Simulation summary

When the (11-24) surface plane of Bi1 Cs1 Hg1 (P63/mmc, no. 194) is calculated with RPBE (remark: relaxed again to a c axis 8% longer than its try's), the CO adsorption energy using the revised PBE functional of Hammer, Hansen and Nørskov is -0.11 eV, the COOH adsorption energy using the revised PBE functional of Hammer, Hansen and Nørskov is -0.06 eV and the difference in adsorption energies ΔΔE_ads(CO − COOH) at the RPBE level is -0.05 eV.

When O4 W1 Zr1 (I41/amd, no. 141) is calculated with r2SCAN+rVV10, the mass density is 8.98 g/cm³, the ΔE vs. competing phases is 193 meV/atom and the E_coh per atom is 7.08 eV/atom.

We ran r2SCAN+U+rVV10 on the (0001) surface plane of Mn2 O6 Zn1 (P-31m, no. 162) and found that its surface energy γ is 0.9 J/m^2.

We ran DD-RSH-CAM with spin-orbit coupling on Ba3 Nb2 O9 Sr1 (P-3m1, no. 164) and found that its calculated bandgap difference (lowest direct − fundamental, DD-RSH-CAM) is 0.06 eV.